DFT results

HSE06-D3(BJ)//r²SCAN+rVV10 with a CCSD(T) cluster correction gives the etch step (*O)3SiF + FNO(g) → (*O)2SiF2 + *ONO (FNO breaking the Si-O back bond) on α-cristobalite SiO2(101) with a surface F concentration of 4.9 × 10¹⁴ atoms/cm² (1.63 nm² cell) (remark: not checked against measurements) an adsorption energy before reaction (negative if bound) of -0.20 eV and a reaction energy (from the separated reactants to the product) of 0.35 eV.